Computed values

compound	space group	theory	cell volume per atom [Å3/atom]
Ge3I4Br2	No. 43	r2SCAN+rVV10	35
K4Mn15S21	No. 12	r²SCAN	20
Mg2Ti2GaB5	No. 164	r²SCAN	11
Y3CuSiS7	No. 173	r²SCAN	20